- slab of Ge(110) whose top-layer atoms are each capped with one H, etch step (*Ge)(*GeH)2GeH + CF2(g) → (*Ge)(*GeH)GeH-CF2-*GeH (CF2 inserting into the Ge-Ge chain bond), cell area 1.36 nm²: rev-vdW-DF2//r2SCAN+rVV10 (remark: r2SCAN+rVV10 missed its lab check on barriers; a barrierless path may exist) activation energy from the adsorbed state 0.52 eV, ΔE$_{TS}$ vs. isolated reactants 0.37 eV, reverse barrier height 1.52 eV, overall reaction barrier, taken as the greatest climb from any state to one after it 0.52 eV
- clean platinum (111) surface, reaction Cu(acac)2 → Cu(acac)* + acac* (dissociative adsorption), 1.07 nm² supercell: r2SCAN+rVV10 (remark: this method missed its lab check on barriers; a higher saddle may lie on the way; crowded by its periodic images; its electronic state is in doubt; the saddle covers only a later part of the step) activation energy from the adsorbed state 0.74 eV, energy of the transition state above the separated reactants -2.24 eV
- Ta(110) bearing 0.8 terrace F per nm², etch step *TaF3 + *F → TaF4(g) (the Ta is an adatom, and takes F from the terrace), 1.23 nm² supercell: RPBE//r2SCAN+rVV10 (remark: not checked against measurements; a higher saddle may lie on the way; its electronic state is in doubt) activation energy 0.48 eV
- otherwise H-covered diamond(001)-2×1, reaction SiH2(g) → SiH2* (addition to dangling bonds; one Si atom bonds to the bare site) at a bare C atom, a neighbouring C bears H, 1.01 nm² cell: r2SCAN+rVV10 (remark: this method missed its lab check on barriers; no saddle was found) E$_a$ (relative to the path's starting point) 0.00 eV